Simulation summary

## monoclinic nickel thiogallate in C2, monoclinic
DFT-r2SCAN results
mean phonon frequency (Ni): 174 cm-1
mean phonon frequency (Ga): 180 cm-1
mean phonon frequency (S): 264 cm-1

## Mg2InMoO6 in P1
r²SCAN+U results
mean phonon frequency (Mg): 323 cm-1
mean phonon frequency (In): 171 cm-1
mean phonon frequency (Mo): 256 cm-1
mean phonon frequency (O): 438 cm-1

## BeSO4 in I-4
DFT-r2SCAN results
mean phonon frequency (Be): 660 cm-1
mean phonon frequency (S): 712 cm-1
mean phonon frequency (O): 557 cm-1

## orthorhombic CdBeTe2 in Pna21, orthorhombic
r²SCAN+rVV10 results
mean phonon frequency (Cd): 98 cm-1
mean phonon frequency (Be): 417 cm-1
mean phonon frequency (Te): 113 cm-1

## orthorhombic Cs2BeSe2 in Cmmm, orthorhombic
r²SCAN+rVV10 results
mean phonon frequency (Cs): 51 cm-1
mean phonon frequency (Be): 484 cm-1
mean phonon frequency (Se): 101 cm-1

## MgNiPdO4 in Imma
r²SCAN+U results
mean phonon frequency (Mg): 332 cm-1
mean phonon frequency (Ni): 235 cm-1
mean phonon frequency (Pd): 271 cm-1
mean phonon frequency (O): 470 cm-1

## monoclinic lithium cesium chromate in P21/c, monoclinic
DFT-r2SCAN results
mean phonon frequency (Cs): 56 cm-1
mean phonon frequency (Li): 414 cm-1
mean phonon frequency (Cr): 446 cm-1
mean phonon frequency (O): 421 cm-1

## BaZr(BO3)2 in R-3c
DFT-r2SCAN results
mean phonon frequency (Ba): 87 cm-1
mean phonon frequency (Zr): 228 cm-1
mean phonon frequency (B): 901 cm-1
mean phonon frequency (O): 475 cm-1

## cubic Ru2ZrGe in Fm-3m, cubic
DFT-r2SCAN results
mean phonon frequency (Ru): 179 cm-1
mean phonon frequency (Zr): 207 cm-1
mean phonon frequency (Ge): 168 cm-1

## BiPdTe in P213
r²SCAN+rVV10 results
mean phonon frequency (Bi): 86 cm-1
mean phonon frequency (Pd): 128 cm-1
mean phonon frequency (Te): 112 cm-1

## rhombohedral RhSiTe3 in R-3, rhombohedral
r²SCAN+rVV10 results
mean phonon frequency (Rh): 171 cm-1
mean phonon frequency (Si): 330 cm-1
mean phonon frequency (Te): 120 cm-1

## monoclinic LaZnF5 in C2/c, monoclinic
DFT-r2SCAN results
mean phonon frequency (La): 143 cm-1
mean phonon frequency (Zn): 194 cm-1
mean phonon frequency (F): 245 cm-1

## NdFe3(BO3)4 in R32
r²SCAN+U results
mean phonon frequency (Nd): 127 cm-1
mean phonon frequency (Fe): 251 cm-1
mean phonon frequency (B): 889 cm-1
mean phonon frequency (O): 501 cm-1

## monoclinic CdGeAsP in Cc, monoclinic
DFT-r2SCAN results
mean phonon frequency (Cd): 100 cm-1
mean phonon frequency (Ge): 188 cm-1
mean phonon frequency (As): 175 cm-1
mean phonon frequency (P): 292 cm-1

## MgCdTe2 in Pmc21
r²SCAN+rVV10 results
mean phonon frequency (Mg): 228 cm-1
mean phonon frequency (Cd): 94 cm-1
mean phonon frequency (Te): 100 cm-1

## rhombohedral Mg2TiSnO6 in R3, rhombohedral
DFT-r2SCAN results
mean phonon frequency (Mg): 330 cm-1
mean phonon frequency (Ti): 320 cm-1
mean phonon frequency (Sn): 210 cm-1
mean phonon frequency (O): 452 cm-1

## ZnF3 in R-3c
DFT-r2SCAN results
mean phonon frequency: 248 cm-1
Debye temperature of the mean phonon frequency: 476 K
widest phonon gap: 0 cm-1
zero point energy: 46.2 meV/atom
isochoric specific heat at 298 K: 0.710 J/(g K)

## tetragonal WOI3 in P42/mnm, tetragonal
r²SCAN+U+rVV10 results
mean phonon frequency: 172 cm-1
Debye temperature of the mean phonon frequency: 330 K
widest phonon gap: 112 cm-1
zero point energy: 32.0 meV/atom
isochoric specific heat at 298 K: 0.197 J/(g K)

## rhombohedral Ag3TaSe3S in R3m, rhombohedral
r²SCAN+rVV10 results
mean phonon frequency (Ag): 88 cm-1
mean phonon frequency (Ta): 149 cm-1
mean phonon frequency (Se): 158 cm-1
mean phonon frequency (S): 273 cm-1

## Ag3MnF7 in Cm
r²SCAN+U results
mean phonon frequency (Ag): 98 cm-1
mean phonon frequency (Mn): 290 cm-1
mean phonon frequency (F): 248 cm-1

## triclinic Pb2UO2(PO4)2 in P-1, triclinic
DFT-r2SCAN results
mean phonon frequency (Pb): 74 cm-1
mean phonon frequency (U): 147 cm-1
mean phonon frequency (P): 630 cm-1
mean phonon frequency (O): 465 cm-1

## orthorhombic LiEuO2 in Pnma, orthorhombic
DFT-r2SCAN results
mean phonon frequency (Li): 400 cm-1
mean phonon frequency (Eu): 133 cm-1
mean phonon frequency (O): 338 cm-1

## tetragonal calcium metatantalate in P42/mnm, tetragonal
DFT-r2SCAN results
mean phonon frequency (Ca): 245 cm-1
mean phonon frequency (Ta): 169 cm-1
mean phonon frequency (O): 442 cm-1

## rhombohedral magnesium thioaluminate in R-3m, rhombohedral
r²SCAN+rVV10 results
mean phonon frequency (Mg): 251 cm-1
mean phonon frequency (Al): 322 cm-1
mean phonon frequency (S): 257 cm-1